Computed values

Within DD-PBE0 on HSE06 geometries, a substitutional Cu impurity in Si (silicon) (charge +1, spin 1, about C3v symmetry, nucleus: Si with 4 Si at 2.36 Å, 7.7 Å from the atom with the most spin, mean of 6 alike) (remark: the ground state is unsure) is found to have an integrated spin magnetization in the atom's Voronoi volume of 0.013 electrons.